First-principles data

CsNa₂Au₃Sb₂ (R3̄m) was studied in GGA-PBEsol, where its lowest q = 0 optical phonon frequency ν_opt (minus sign if imaginary) equals 32.57 cm^-1, its absorption edge at α = 10 μm⁻¹ equals 0.903 eV, its reflectivity R(λ = 589 nm) equals 49.18 %, its refractive index at a wavelength of 589 nm equals 3.026, its extinction coefficient κ (λ = 589 nm) equals 2.758 and its refractive index at a wavelength of 193 nm equals 1.255.
TiRuPt₂Si₅ (P3m1) was studied in PET-OMat-S (machine-learned potential), where its lowest q = 0 optical phonon frequency ν_opt (minus sign if imaginary) equals 54.57 cm^-1.
Na₅NpO₆ (C2/m) was studied in r²SCAN, where its lowest q = 0 optical phonon frequency ν_opt (minus sign if imaginary) equals 59.18 cm^-1, its mean electronic dielectric constant ε∞ equals 3.213 and its n_avg (long-wavelength limit, mean over directions) equals 1.792.
Within MACE-MPA-0 (machine-learned potential), La₂Cu₂AlInGa₄ (Pmm2) is found to have a lowest q = 0 optical phonon frequency ν_opt (minus sign if imaginary) of 62.61 cm^-1.
V6MoFe (Pm-3) was studied in MACE-MPA-0 (machine-learned potential), where its lowest q = 0 optical phonon frequency ν_opt (minus sign if imaginary) equals 124.3 cm^-1.
Ni₈Zn (I4/mmm) was studied in GGA-PBEsol, where its lowest q = 0 optical phonon frequency ν_opt (minus sign if imaginary) equals 170.3 cm^-1.
Mn₅Fe (Cm) was studied in PET-OMat-S (machine-learned potential), where its lowest q = 0 optical phonon frequency ν_opt (minus sign if imaginary) equals 126.9 cm^-1.
LiGeP (P6₃mc) was studied in PET-MAD-S 1.6 (machine-learned potential), where its lowest q = 0 optical phonon frequency ν_opt (minus sign if imaginary) equals 55.96 cm^-1.
FePt₂Mn (Pmmm) was studied in PET-OMat-S (machine-learned potential) (remark: not the ground state), where its lowest q = 0 optical phonon frequency ν_opt (minus sign if imaginary) equals 94.84 cm^-1.
Within GGA-PBEsol, Hf2RuGe (P21/m) is found to have a lowest q = 0 optical phonon frequency ν_opt (minus sign if imaginary) of 66.42 cm^-1.
Within GFN1-xTB (tight binding), Pd7Tl (Fm-3m) is found to have a lowest q = 0 optical phonon frequency ν_opt (minus sign if imaginary) of 65.83 cm^-1.
Fe2Pd3Ni3 (Pm) was studied in PET-OMat-S (machine-learned potential), where its lowest q = 0 optical phonon frequency ν_opt (minus sign if imaginary) equals 52.96 cm^-1.
Within MACE-MPA-0 (machine-learned potential), rock-salt scandium nitride (Fm3̄m) (-0.5% equibiaxial strain in (001)) is found to have a lowest q = 0 optical phonon frequency ν_opt (minus sign if imaginary) of 280.8 cm^-1.
K₅AgO₂Se (P4/mmm) was studied in GGA-PBEsol, where its lowest q = 0 optical phonon frequency ν_opt (minus sign if imaginary) equals 59.53 cm^-1, its mean electronic dielectric constant ε∞ equals 3.286 and its n_avg (long-wavelength limit, mean over directions) equals 1.813.
Within PET-MAD-S 1.6+D3(BJ) (machine-learned potential), Sn₂H₆Cl₅SeTa (Cmc2₁) is found to have a lowest q = 0 optical phonon frequency ν_opt (minus sign if imaginary) of 21.23 cm^-1.
Within SevenNet-l3i5 (machine-learned potential), BaZnSn₃ (I4mm) is found to have a lowest q = 0 optical phonon frequency ν_opt (minus sign if imaginary) of 35.71 cm^-1.